Simulation summary

When TiBr4 adsorbed on a free monolayer of MoS2 (coverage 0.72 per nm², intact) is calculated with r2SCAN+rVV10 (remark: not checked against measurements), the adsorption energy (negative if bound) is -0.47 eV.

When N$_{2}$H$_{4}$(ads) on clean W(110) (coverage 0.88 per nm², intact) is calculated with RPBE (remark: the same calculation in r2SCAN+rVV10 missed its lab check), the adsorption energy (negative if bound) is -1.06 eV.

When CH3F adsorbed on Si-terminated NbSi2(10-12) is calculated with RPBE//rev-vdW-DF2 (remark: the same calculation in rev-vdW-DF2 missed its lab check), the adsorption energy E$_{ads}$ (negative = bound) is 0.16 eV and the formation energy taking CH$_{4}$(g), HF(g) and H$_{2}$(g) as reference states is 1.37 eV.

When CF3COOH adsorbed on bare β-Mo2N(001) (coverage 0.69 per nm², intact) is calculated with r2SCAN+rVV10 (remark: this method missed its lab check; the surface is metastable, as it has a lower form), the adsorption energy (negative if bound) is -2.52 eV.

We ran r2SCAN+rVV10 on Si(nPr)(OMe)3 adsorbed on hydroxylated monoclinic ZrO2(-111), with 4.5 bridging OH per nm² (coverage 0.75 per nm², intact) (remark: not checked against measurements; a bond of the surface opens) and found that its adsorption energy (negative if bound) is -2.30 eV.

When N$_{2}$O* on rutile TiO$_{2}$(110) fluorinated with 5.2 on-top and 5.2 bridging F per nm² (coverage 0.87 per nm², intact) is calculated with HSE06-D3//r2SCAN+rVV10 (remark: not checked against measurements; depends on the slab's thickness; the surface is metastable, as it has a lower form), the adsorption energy (negative if bound) is -0.22 eV.

When SiH3(NiPr2) adsorbed on Ge(100)-(2×1), with one H on each dimer atom (coverage 0.78 per nm², intact) is calculated with rev-vdW-DF2//r2SCAN+rVV10 (remark: not checked against measurements), the adsorption energy (negative if bound) is -0.44 eV.

When atomic F adsorbed on Ru(0001) precovered with 3.9 CO per nm² (1.02 nm² cell) is calculated with r2SCAN+rVV10//rev-vdW-DF2 (remark: the same calculation in rev-vdW-DF2 missed its lab check on clean surfaces), the adsorption energy E$_{ads}$ (negative = bound) is -4.27 eV and the adsorption energy relative to that on the clean surface (positive = destabilized) is -0.05 eV.

When Mo(CO)6 adsorbed on amorphous HfO2 with 6.7 OH per nm² (coverage 0.84 per nm², intact) is calculated with HSE06-D3//r2SCAN+rVV10 (remark: not checked against measurements; one small patch, and a learned potential made the glass), the adsorption energy (negative if bound) is -0.98 eV.

When Al(acac)(CH$_{3}$)$_{2}$* on Co(0001) (acac: acetylacetonate) is calculated with optB88-vdW//rev-vdW-DF2 (remark: the same calculation in rev-vdW-DF2 missed its lab check), the adsorption energy E$_{ads}$ (negative = bound) is -1.28 eV and the formation energy referenced to solid Al and gas-phase CH$_{4}$, H$_{2}$O and H$_{2}$ is 3.03 eV.

When Zn(C2H5)(dmap) adsorbed on Cu(111) (dmap: 1-dimethylamino-2-propoxide) is calculated with RPBE//rev-vdW-DF2 (remark: the same calculation in rev-vdW-DF2 missed its lab check), the adsorption energy E$_{ads}$ (negative = bound) is 0.15 eV and the ΔE$_{f}$ (vs. Zn(s), CH$_{4}$(g), H$_{2}$O(g), NH$_{3}$(g), H$_{2}$(g)) is 7.84 eV.

We ran r2SCAN+rVV10 on SiF$_{4}$/MgO(100), clean surface (coverage 0.71 per nm², intact) (remark: not checked against measurements) and found that its adsorption energy (negative if bound) is -1.94 eV.

We ran r2SCAN+rVV10//rev-vdW-DF2 on SiCl$_{2}$ adsorbed on the Ni/Si-terminated NiSi(111) surface (remark: the same calculation in rev-vdW-DF2 missed its lab check) and found that its adsorption energy E$_{ads}$ (negative = bound) is -2.80 eV and its formation energy taking HCl(g), SiH$_{4}$(g) and H$_{2}$(g) as reference states is -2.71 eV.

When SiH3OC(CH3)(CHC(CH3)(O)) adsorbed on Sc/Si-terminated ScSi(010) (axes c < a < b) is calculated with RPBE//rev-vdW-DF2 (remark: the same calculation in rev-vdW-DF2 missed its lab check; the program warned about an electronic state; a lower, chelated state may have been missed), the adsorption energy E$_{ads}$ (negative = bound) is -1.71 eV and the formation energy referenced to gas-phase CH$_{4}$, H$_{2}$O, SiH$_{4}$ and H$_{2}$ is 4.50 eV.

We ran rev-vdW-DF2 on atomic N adsorbed on Ir(111), with a quarter layer of O in fcc hollows (2×2) (coverage 0.98 per nm²) (remark: not checked against measurements) and found that its adsorption energy (negative if bound) is -4.98 eV and its ΔE$_{ads}$ relative to ½ N$_{2}$(g) is 0.18 eV.

When WF$_{6}$ on α-quartz SiO$_{2}$(0001) with 9.7 geminal silanols per nm² (coverage 0.70 per nm², intact) is calculated with rev-vdW-DF2//r2SCAN+rVV10 (remark: the same calculation in r2SCAN+rVV10 missed its lab check), the adsorption energy (negative if bound) is -0.23 eV.